Computed values

Ba3Si4 in P42/mnm was studied in r2SCAN, where its nearest neighbours (Si–Si) equals 2.39 Å and its nearest neighbours (Ba–Si) equals 3.29 Å.
Within r2SCAN, Y2Cr4Ga3N3 in C2/c is found to have a nearest neighbours (Cr–N) of 2.05 Å, a nearest neighbours (Y–N) of 2.32 Å and a nearest neighbours (Ga–Ga) of 2.66 Å.